DFT results

bare NiAl(110), surface Al atom (bonded to 6 Ni and 2 Al, and to Cl of the adsorbate; 0.2 Å above the adsorbate-free surface's top heavy atom; one of 2 alike) beside intact adsorbed AlMeCl2, coverage 1.08 per nm²
functional: RPBE ΔSCF on r2SCAN+rVV10 geometries
remark: its lab check passed, but had no case like this; its calibration, in a metal, may not carry over
Al 2p3/2 XPS peak position on a Fermi-referenced binding-energy scale calibrated with one measured line: 72.92 eV

bare AlN(10-10), surface Al atom (bonded to 3 N, and to Cl of the adsorbate; level with the adsorbate-free surface's top heavy atom) beside intact adsorbed MoO2Cl2, coverage 1.08 per nm²
functional: r2SCAN ΔSCF on r2SCAN+rVV10 geometries
remark: its lab check passed, but had no case like this; partly dissociated, with a bond stretched by over 18%; its calibration, in a metal, may not carry over; at best metastable, as a reacted form is lower
Al 2p3/2 XPS peak position on a binding-energy scale zeroed at the adsorbate-free surface's vacuum level and calibrated with one measured line: 78.81 eV

bare Al(111), surface Al atom (bonded to 9 Al, and to P of the adsorbate; 0.2 Å above the adsorbate-free surface's top heavy atom) beside intact adsorbed PH3, coverage 0.91 per nm²
functional: r2SCAN ΔSCF on r2SCAN+rVV10 geometries
remark: its lab check passed, but had no case like this
Al 2p3/2 XPS peak position on a Fermi-referenced binding-energy scale calibrated with one measured line: 72.93 eV
Al 2p3/2 chemical shift referenced to the substrate's own Al 2p3/2 line: 0.28 eV
initial-state component of the Al 2p3/2 binding energy shift with respect to the substrate line: 0.27 eV
ΔBE_final(Al 2p3/2) vs. substrate peak: 0.01 eV

bare (0001) surface of α-Al2O3, surface Al atom (bonded to 3 O, and to S of the adsorbate; 0.3 Å above the adsorbate-free surface's top heavy atom) beside intact adsorbed H2S, coverage 0.73 per nm²
functional: r2SCAN ΔSCF on r2SCAN+rVV10 geometries
remark: its lab check passed, but had no case like this; its calibration, in a metal, may not carry over; at best metastable, as a reacted form is lower
Al 2p3/2 XPS peak position on a binding-energy scale zeroed at the adsorbate-free surface's vacuum level and calibrated with one measured line: 78.59 eV